Simulation summary

[HSE06] CoPdNi4 (space group Cmmm, No. 65), +1.5% biaxial strain parallel to (001) (remark: doubtful: it relaxed to a cell whose proportions differ from the given one's by over 8%): N(E) within ~0.2 eV of E_F = 0.426 states/eV per atom, spin polarization near E_F = -49.68 %, maximum site-projected spin moment = 2.400 μ_B, average in-plane stress (tensile positive) = 0.421 GPa
[r2SCAN+rVV10+SOC] Ag3Pt5 (space group Amm2): formation enthalpy = 0.06 eV per atom
[HSE06] MgScAu2 (space group P6_3/mmc, No. 194): N(E) within ~0.2 eV of E_F = 0.508 states/eV per atom
[AM05] RbNa2CuO2 (space group I4/mmm) (remark: without LO-TO splitting): highest optical phonon frequency at Γ = 614 cm-1
[MACE-MPA-0 (machine-learned potential)] Y3Fe2Zn (space group P4/mmm) (remark: doubtful: it relaxed to a cell whose proportions differ from the given one's by over 8%): V/N = 21.1 Å^3/atom
[PBEsol] ordered Na0.5Li0.5AlSe2 (space group I-4, No. 82): V/N = 24.6 Å^3/atom
[AM05] SrAuAg (space group P-1, No. 2): V/N = 24.0 Å^3/atom
[mBJ] ordered Ga0.8Al0.2As (space group I-4, No. 82): calculated minimum vertical band gap = 1.751 eV; vs lab value: Ga0.8Al0.2As (alloy, F-43m): band gap = 1.76 eV (film, low temperature, -400 mV bias, photocurrent onset)
[HSE06] ordered Mg0.4Cd0.4Zn0.2Te (space group Imm2, No. 44): calculated VBM–CBM gap = 2.21 eV
[LDA] ordered Mg0.5Hg0.5S (space group Pmn2_1, No. 31): average electron effective mass = 0.17 mₑ
[LDA] ordered KVBr2.5Cl0.5 (space group Amm2, No. 38), in the Rb2V2Br5Cl lattice: maximum site-projected spin moment = 2.871 μ_B
[rVV10] ordered TiS1.5Se0.5 (space group C2/m, No. 12): N(E) within ~0.4 eV of E_F = 0.321 states/eV per atom
[MACE-MPA-0 (machine-learned potential)] NbCuZn2 (space group Cmmm, No. 65): V/N = 14.6 Å^3/atom
[r²SCAN] Ti2Pt (space group I4/mmm, No. 139): V/N = 15.9 Å^3/atom
[PET-OMat-S (machine-learned potential)] NbVPt2 (space group P4/mmm, No. 123): V/N = 15.4 Å^3/atom
[LDA] Au2CrO2 (space group P-3m1, No. 164), +1% biaxial strain parallel to (0001): spin polarization near E_F = 87.56 %, maximum site-projected spin moment = 2.524 μ_B